First-principles data

cubic yttrium oxide (Ia-3), complex of O-site N and Y-site Hf, charge -1, C1 symmetry, atom: the defect's N, with 1 Hf, 3 Y and 1 O as neighbours by r²SCAN -> largest eigenvalue of the on-site force-constant matrix (all other atoms held fixed) 23.0 eV/Å², self-force constant along the middle principal axis with the rest of the lattice frozen 10.3 eV/Å², on-site IFC (softest axis, other atoms fixed) 9.95 eV/Å²
4H-silicon carbide, complex of a C interstitial and Si-site vanadium, 4H polytype, charge +1, C3v symmetry, atom: the defect's C, with 1 C and 1 V as neighbours by r²SCAN (remark: the ground state's spin is unsure) -> largest eigenvalue of the on-site force-constant matrix (all other atoms held fixed) 75.6 eV/Å², self-force constant along the middle principal axis with the rest of the lattice frozen 8.12 eV/Å², on-site IFC (softest axis, other atoms fixed) 8.06 eV/Å²